W3MoS6Se2 (Cm), sheet, 1 layer; MACE-MPA-0+D3(BJ) (machine-learned potential); cleavage energy E_cl: 0.51 J/m²
1T-NbSe2 (P-3m1), sheet, 2 layers; PBE+D3(BJ); cleavage energy E_cl: 0.64 J/m²
beta-gallium(II) sulfide, sheet, 3-layer stack; PET-OMat-S+D3(BJ) (machine-learned potential); cleavage energy E_cl: 0.30 J/m²
HfZrTiSe6 (Cm, #8), sheet, 1 layer thick; PBE+D3(BJ); cleavage energy E_cl: 0.47 J/m²